Calculated properties

With r2SCAN+rVV10, we obtain for the band of the umbrella of CH3 bonded to N (mixed with the antisymmetric deformation of CH3 bonded to N; 7 modes per cell) at the reacting site after the step Hf(NMe2)4 → Hf(NMe2)3* + NMe2* on bare Ir(111) (1.0 nm² cell) (remark: such values missed their lab check in r2SCAN+rVV10; the product may have lower forms) a harmonic wavenumber (intensity-weighted mean) of 1434 cm-1 and a harmonic wavenumber with D in place of H of 1084 cm-1.
Calculations on AlH2–acetylacetonate bond scission, AlH2(acac)* → AlH2* + acac*, on the aluminum-terminated Ni2Al3(10-11) surface (acac: acetylacetonate) with harmonic transition-state theory on optB88-vdW//rev-vdW-DF2 (remark: the same calculation in rev-vdW-DF2 missed its lab check on barriers; a bond is so stretched that an adsorbate may be little more than its pieces; the saddle has no imaginary mode on a rigid slab; the barrier may be far too high, as the path may not begin at the reactant's lowest pose) yield a log10 of the forward rate constant in s⁻¹ (200 °C) of 4.6, a log10 of the forward rate constant in s⁻¹ (300 °C) of 6.1 and a log10 of the forward rate constant in s⁻¹ (400 °C) of 7.2.
Calculations on anatase-phase TiO2 with 1 Sc substituted for Ti and 1 Li inserted interstitially in a cell of 16 formula units (lowest-energy configuration found, zero stress) with PBEsol (remark: the same calculation in r2SCAN+rVV10 missed its lab check; the rutile cell can't hold a distortion that may lower it; these methods wrongly put other TiO2 phases below rutile) yield an energy relative to the rutile phase of -76.6 meV per formula unit.
With LAK on r2SCAN geometries, we obtain for an O atom (bonded to 3 In and 1 Zn; 2.25 Å from the defect) at an O vacancy holding two H (charge 0; as two H on metals; the missing O was bonded to 2 In and 1 Zn; nearest metals Zn at 1.9 Å, In at 2.2 Å, In at 2.4 Å, Zn at 3.2 Å and In at 3.4 Å) in amorphous indium-zinc oxide (5:1 In:Zn) (remark: such values missed their lab check; a learned potential made the glass; the structure isn't a minimum in HSE06) a quadrupole coupling C_Q of ¹⁷O of 4.30 MHz.
Calculations on Zn2SnO4 (P4122) doped with 3.1×10^21 cm^-3 W on Zn sites (12.5% substitution) (neutral dopant in a periodic supercell, site coordinated by 6 O, undoped r2SCAN lattice parameters, site symmetry 2, without SOC) with HSE06 on r2SCAN geometries (remark: not checked against measurements; unreliable, as the coarse k-mesh may polarize the carriers falsely) yield a spin splitting of the conduction band edge (minority minus majority) of 0.006 eV.
With HSE06, we obtain for H interstitial in an amorphous In-W mixed oxide (In:W = 5:1 by moles of metal) (remark: a learned potential made the glass; probably too shallow; leaves out levels buried in the valence band) a standard deviation over sites of the filled Kohn-Sham level of H (charge -1) of 0.22 eV.
With RPBE//rev-vdW-DF2, we obtain for the reaction Mo(PhMe)2* + O* → Mo(cyclo[C(CH2)CHCHCHCHCH])(PhMe)* + OH* on Mo(110) precovered with 9.1 O per nm² (1.75 nm² surface supercell) (remark: the barrier may be too high, as the path starts above the reactants' lowest state; it binds differently on the clean surface; the clean surface's cell may differ in width) an energy of the transition state less that on the clean surface, both relative to the gas of 1.73 eV.
Calculations on V-for-Zr substitution in amorphous Cu50Zr50 (mean value over the sites sampled) with r²SCAN (remark: not checked against measurements; a learned potential made the glass; only 1 site gave a value; sites were chosen for an easy hop of the host's atom) yield a binding energy to a neighbouring Zr vacancy (positive if they attract) of -0.23 eV and a barrier to hop into a neighbouring Zr vacancy of 0.79 eV.
With r²SCAN, we obtain for F on O's site next to F on O's site in α-quartz GeO2 (P3121) (in its lowest form at each charge) (remark: the pair may not be bound; not checked against measurements) a lowest principal value of the elastic dipole (positive if it expands the crystal) (charge +2, Fermi level at the valence band top) of -3.1 eV, a middle principal value of the elastic dipole (positive if it expands the crystal) (charge +2, Fermi level at the valence band top) of 0.0 eV and a highest principal value of the elastic dipole (positive if it expands the crystal) (charge +2, Fermi level at the valence band top) of 2.2 eV.
With r2SCAN+rVV10, we obtain for adsorbed Mg cluster of size n = 4 on Pt(111) (most stable three-dimensional or standing geometry) (remark: the program warned about an electronic state) a shortest Mg-Mg distance within the cluster of 3.05 Å, a shortest distance to a surface Pt atom of 2.50 Å, a net Bader charge on the cluster of 3.54 e, a net Hirshfeld spin moment on the cluster of 0.9 μB and an adhesion energy against the free cluster frozen in this shape (positive if bound) of 9.01 eV.
With HISS, we obtain for H interstitial in an amorphous In-Hf mixed oxide (In:Hf = 5:1 by moles of metal) (mean across sites) (remark: a learned potential made the glass; not checked against measurements; some of its traps are shallow in r2SCAN, and may ionise in a larger cell) a transition level below conduction band (+1/-1) of -0.38 eV and a transition level below conduction band (+1/-1, after any downhill hop at each charge) of -0.34 eV.
With ωB97X-D3(BJ), we obtain for the gas-phase ligand exchange Ru(Me-amd)2(CO)2 + SiH(CH3)3 → RuH(Me-amd)(CO)2 + Si(CH3)3(N(C(CH3)(NCH3))(CH3)) (Me-amd: N,N'-dimethylacetamidinate) an activation entropy at 298 K and 1 bar (from separated reactants, singlet path) of -245.6 J/(mol K) and a zero-point contribution to the activation enthalpy (from separated reactants, singlet path) of 14.4 kJ/mol.